Calculated properties

Compound & Space group & System & Functional & Average transverse strain [%] \\
\hline
ScCu$_2$GaO$_4$ & P$\bar{3}$m1, trigonal & -0.8% uniaxial strain along [0001] & DFT-PBEsol & 0.302 \\
α-germanium nitride & - & -2.25% uniaxial strain along [1-100] & DFT-PBEsol & 0.620 \\
ZnCdSn2O6 & R3 & +3.6% uniaxial strain along [0001] & DFT-PBE & -0.598 \\
CoPd & P$\bar{6}$m2, hexagonal & +0.75% uniaxial strain along [0001] & DFT-PBEsol & -0.193 \\
WMoN2 & P63/mmc & +1% uniaxial strain along [1-100] & DFT-PBEsol & -0.260 \\
alpha-quartz silica & - & +1% uniaxial strain along [0001] & DFT-PBEsol & -0.112 \\
L11 PtCu & - & -1% uniaxial strain along [0001] & DFT-PBE & 0.253 \\
KNbS$_3$ & R3m, rhombohedral & -1.5% uniaxial strain along [0001] & DFT-PBE & 0.352 \\